Calculated properties

La2SnBr2 (R-3m), (0001)-plane biaxial strain: +2%; rVV10; strain energy Es 5.231 meV atom⁻¹; average of the two in-plane principal stresses (tension taken as positive) 1.153 GPa
Co4Pd3Ni3 (P3m1); EAM (force field); lowest q = 0 optical phonon frequency ν_opt (minus sign if imaginary) 33.42 1/cm